Simulation summary

Crystal; Space group; Case; Method; Remark; Result
HgZn5S4Se2; Cm, monoclinic; -; GGA-PBE; -; hole mass (harmonic mean over directions) 0.350 m_e
Sn3Si5; Pm, monoclinic; -; r²SCAN; doubtful: the gap is so narrow that the bands may be inverted; hole mass (harmonic mean over directions) 0.125 m_e
Al3PAs2; Imm2; -; GGA-PBE; -; "hole mass (harmonic mean over directions) 0.267 m_e; shear modulus (Hill average) 41.93 GPa; Young's modulus (Hill average) 105.4 GPa; Poisson's ratio (Hill average) 0.257; Vickers hardness (empirical estimate) 6.332 GPa"
GeSi15; Amm2; +1.5% biaxial strain in the (010) plane, other dimensions held; GGA-PBEsol; -; "hole mass (harmonic mean over directions) 0.210 m_e; energy relative to the unstrained cell 6.395 meV/atom; mean in-plane stress, positive in tension 3.255 GPa"
MgZnF4; Cmmm, orthorhombic; -; r²SCAN; doubtful; hole mass (harmonic mean over directions) 2.958 m_e
GaAl3B2As6; Cm, monoclinic; under biaxial strain of -0.5% in the (001) plane; revPBE; -; hole mass (harmonic mean over directions) 0.219 m_e
Hf2Sn2S7Se; Cm, monoclinic; (001) plane strained biaxially by +2%, remaining dimensions unchanged; GGA-PBEsol; doubtful: the gap is so narrow that the bands may be inverted; hole mass (harmonic mean over directions) 0.718 m_e
Sr2HfTiO6; Fm-3m, cubic; under biaxial strain of +2.4% in the (001) plane; mBJ; -; hole mass (harmonic mean over directions) 1.536 m_e
Zn5SSe3Te; Imm2, orthorhombic; under biaxial strain of +1.5% in the (001) plane; LDA; -; "hole mass (harmonic mean over directions) 0.253 m_e; energy relative to the unstrained cell 2.244 meV/atom; mean in-plane stress, positive in tension 1.043 GPa"
SnSi3O8; C2; -; RPBE; doubtful; hole mass (harmonic mean over directions) 4.211 m_e
In2GeSiO7; Cm, monoclinic; under biaxial strain of -0.75% in the (001) plane; LDA; -; hole mass (harmonic mean over directions) 2.181 m_e
ScAlN2; R-3m, rhombohedral; +1% axial strain in the [11-20] direction; AM05; -; "hole mass (harmonic mean over directions) 0.476 m_e; energy relative to the unstrained cell 1.206 meV/atom; uniaxial stress, positive in tension 4.020 GPa"